Q: What does HSEsol+SOC give for TaZn3 (space group P4/mmm)?
A: The calculated E_gap is 0.0 eV.

Q: What does PET-OMAD-S (machine-learned potential) give for IrAsTe (space group Pmn2₁, orthorhombic) (remark: without LO-TO splitting)?
A: The highest optical phonon frequency at Γ is 261 1/cm.

Q: What does MACE-MPA-0 (machine-learned potential) give for AgCuMgSnTe4 (space group I-4) (+1% uniaxial strain along [001])?
A: The minimum optical phonon frequency ω_min at the Γ point (imaginary modes negative) is 38.76 1/cm.

Q: What does r2SCAN give for ZrTi₃S₈ (space group R3̄m, rhombohedral)?
A: The Debye temperature derived from elastic moduli is 381.0 K.